Calculated properties

[PBEsol ΔSCF on r²SCAN+rVV10 geometries] amorphous InGaZnO4 with a surface OH density of 6.9 nm⁻², N atom (in C10H31N5Ta; bonded to H, 2 C and Ta; donating an H bond to O) of reacted Ta(NMe2)5 (turned into C10H31N5Ta (with H from the slab, on Ga and O)), surface coverage 0.86 nm⁻² (remark: not checked against measurements; one small patch, and a learned potential made the glass; the surface is metastable, as it has a lower form; other products may be lower): core-level N 1s binding-energy shift relative to N bonded to 2 C and Ta in gaseous Ta(NMe2)5, a mean over 5 such atoms = 0.85 eV
[HSE06 ΔSCF on r²SCAN+rVV10 geometries] hydroxylated monoclinic HfO2(-111), with 2.3 terminal OH and 2.3 bridging OH per nm², N atom (bonded to 2 C and Al, and to Hf of the surface; one of 2 alike) of intact adsorbed Al(NMe2)3, coverage 0.76 per nm² (remark: not checked against measurements): N 1s CLS (reference: N bonded to 2 C and Al in gas-phase Al(N(CH3)2)3) = -0.42 eV